Crystal & Space group & Case & Method & Remark & Result \\
\hline
BaTiS$_{4}$ & C2/c, No. 15 & (001) surface plane, 5.6 Å thick layer & r2SCAN+D3(BJ) & - & ionization energy 5.4 eV \\
WNi$_{9}$Sn$_{2}$ & P4/mmm, No. 123 & cadmium substituting for tin, 1 of 8 replaced & PET-MAD-S 1.6 (machine-learned potential) & - & substitution energy 0.7 eV \\
Mn$_{4}$CuAl$_{5}$ & P4/mmm, No. 123 & (110) surface plane, 3.9 Å thick layer & HSE06 & doubtful: it includes the strain energy of another functional's geometry & surface energy 1.4 J/m2 \\
Ti6Bi2P & P-62m & (10-10) surface, 12.5 Å film & r2SCAN & - & computed band gap 0.0 eV \\
RaAs$_{2}$O$_{6}$ & P$\bar{3}$1m, No. 162 & - & r2SCAN & - & mean electron mass 0.41 m_e \\
η-Ti$_{4}$Cu$_{2}$O & - & - & LDA & doubtful: it includes the strain energy of another functional's geometry & energy of formation -1.0 eV/atom \\
Co$_{8}$PdS$_{8}$ & I4/mmm, No. 139 & nickel substituting for cobalt, 1 of 16 replaced & HSE06 & - & substitution energy -0.6 eV \\
HgZn$_{2}$Se$_{2}$Te & P3m1, No. 156 & (11$\bar{2}$0) surface plane, 8.4 Å thick layer & HSE06 & - & mean distance to the nearest neighbour 2.486 Å; distance between the film's outermost nuclei 7.001 Å; shortest distance between two atoms 2.394 Å \\
Cs$_{2}$PbF$_{2}$Cl$_{2}$ & I4/mmm, No. 139 & - & N12-SX & - & computed band gap 4.6 eV \\
In3GaAs3Sb & P1 & Fe substituting for Ga, 1 in 4 & r2SCAN+rVV10 & - & net spin moment of the cell 4.94 μB; largest spin moment on one atom 3.556 μB \\
Sc$_{8}$FeCu$_{2}$ & C2/m, No. 12 & - & LDA & - & density of states within about 0.4 eV of the Fermi level 0.912 states/eV per atom \\
Ga$_{6}$N$_{2}$PAs$_{3}$ & P1, No. 1 & - & r2SCAN & - & lattice constant a 3.713 Å; lattice constant b 6.442 Å; lattice constant c 9.759 Å \\
ordered Zr$_{0.25}$Ti$_{0.75}$O$_{2}$ & Pm, No. 6 & - & HSE06 & - & computed band gap 4.2 eV \\
Au$_{3}$AgIn$_{5}$ & I$\bar{4}$m2, No. 119 & (100) surface plane, 4.6 Å thick layer & PBEsol & - & work function 4.3 eV \\
CuRhSiS$_{4}$ & Imma, No. 74 & platinum substituting for rhodium, 1 of 4 replaced & HSE06 & doubtful: it includes the strain energy of another functional's geometry & substitution energy 1.9 eV \\
HfZr$_{2}$NbN$_{4}$ & P4/mmm, No. 123 & (110) surface plane, 11.2 Å thick layer & HSE06 & - & work function 2.2 eV \\
TaCoNi & I4mm & - & r2SCAN & - & density of states within about 0.2 eV of the Fermi level 0.802 states/eV per atom; mean Fermi velocity 2.217 10⁵ m/s; spin polarisation near the Fermi level -47.73 %; largest spin moment on one atom 1.116 μB \\
ZrTiSnS$_{6}$ & R3, No. 146 & two-dimensional crystal, layer count 2 & HSE06+D3(BJ) & doubtful: the cells may differ in a second way, such as a distortion that only some of them made, so their differences needn't come from the stated change & electron affinity 5.8 eV \\
RuNi$_{4}$Ga$_{5}$ & P4/mmm, No. 123 & (110) surface plane, 4.2 Å thick layer & r2SCAN & - & density of states within about 0.2 eV of the Fermi level 0.683 states/eV per atom \\
Pd$_{2}$AgCu$_{5}$ & I4/mmm, No. 139 & neutral silver vacancy defect, cell size N$_{atoms}$ = 32 & OFR2 & - & density of states within about 0.4 eV of the Fermi level 0.381 states/eV per atom \\
Na$_{2}$AgBi$_{3}$ZrS$_{8}$ & C2/m, No. 12 & - & HSE06 & - & computed band gap 1.8 eV \\
BiAs$_{3}$Se$_{6}$ & P2$_{1}$/m, No. 11 & (010) surface plane, 3.8 Å thick layer & WC & doubtful: it includes the strain energy of another functional's geometry & surface energy 0.3 J/m2 \\
PtNi12Sb3 & P4/mmm & Co substituting for Ni (site 5 of 5), 8.33% Co & HSE06 & doubtful: the cells may be in different spin or electronic states, so their differences needn't come from the stated change & density of states within about 0.4 eV of the Fermi level 0.329 states/eV per atom \\
MgHfAs2 & R-3m & (11-20) surface, 7.6 Å film & r2SCAN & - & electron affinity 4.1 eV \\
TaPt$_{4}$ & I4/m, No. 87 & (100) surface plane, 12.5 Å thick layer & r2SCAN+SOC & doubtful: it includes the strain energy of another functional's geometry & surface energy 2.4 J/m2 \\
Zn$_{3}$GaO$_{4}$ & I$\bar{4}$2m, No. 121 & - & BEEF-vdW & - & density of states within about 0.4 eV of the Fermi level 0.104 states/eV per atom \\
Cd$_{2}$ZnS$_{2}$Te & P3m1, No. 156 & (11$\bar{2}$0) surface plane, 8.3 Å thick layer & r2SCAN+D3(BJ) & - & ionization energy 5.7 eV \\
ordered Ba$_{2.5}$Sr$_{2.5}$Mg & C2/m, No. 12 & neutral strontium vacancy defect (12-fold site), cell size N$_{atoms}$ = 36 & r2SCAN+D3(BJ) & - & density of states within about 0.4 eV of the Fermi level 1.323 states/eV per atom \\
RhClI$_{2}$ & C2/m, No. 12 & - & rVV10 & - & hole mass (harmonic mean over directions) 1.537 m_e; shear modulus (Hill average) 9.55 GPa; Young's modulus (Hill average) 25.12 GPa; Poisson's ratio (Hill average) 0.315 \\
CaLa6Te8 & I4/mmm & - & r2SCAN & - & lattice constant a 9.155 Å; lattice constant c 12.95 Å \\
Cr$_{2}$Hf$_{2}$C$_{3}$ & C2/m, No. 12 & (001) surface plane, 4.8 Å thick layer & PBEsol & - & work function 4.3 eV \\
RbHgF2Br & P21/m & - & PBEsol & - & energy of formation -1.7 eV/atom \\